{"formula": "triclinic BaTi6O12", "sg": "P-1", "xc": "r2SCAN+U shifted to the HSE06 gap", "refractive index at 589 nm (at 56° from b)": 1.50, "refractive index at 589 nm (at 51° from c)": 2.20, "refractive index at 589 nm (at 49° from a)": 2.26}
{"formula": "PdPt3", "sg": "I4/mmm", "xc": "r²SCAN", "Curie temperature [K]": 215, "mean field temperature [K]": 275, "Curie Weiss temperature [K]": 275, "magnon bandwidth [meV]": 639}